| compound | system | theory | remark | result |
|---|---|---|---|---|
| surface dissociation step H2(ad) → 2 H(ad) on molybdenum(110) with a pre-existing hydrogen coverage of 10.7 atoms per nm² | cell cross-section 1.12 nm^2 | harmonic transition-state theory on r2SCAN+rVV10//rev-vdW-DF2 | the same calculation in rev-vdW-DF2 missed its lab check on clean surfaces' barriers; it may split as it lands | log10 of the forward rate constant in s⁻¹ at 200 °C 13.0; log10 of the forward rate constant in s⁻¹ at 300 °C 13.1; log10 of the forward rate constant in s⁻¹ at 400 °C 13.1 |
| formation of Mo(NH)* and HBr* from Mo(NH)Br* and H* on the (001) facet of β-Mo2N terminated by both molybdenum and nitrogen | - | harmonic transition-state theory on rev-vdW-DF2 | this method missed its lab check on barriers; probably too high; only an estimate, as no saddle converged | log10 of the forward rate constant in site⁻¹ s⁻¹ at 200 °C and unit coverages -16.5; log10 of the forward rate constant in site⁻¹ s⁻¹ at 300 °C and unit coverages -11.0; log10 of the forward rate constant in site⁻¹ s⁻¹ at 400 °C and unit coverages -7.2 |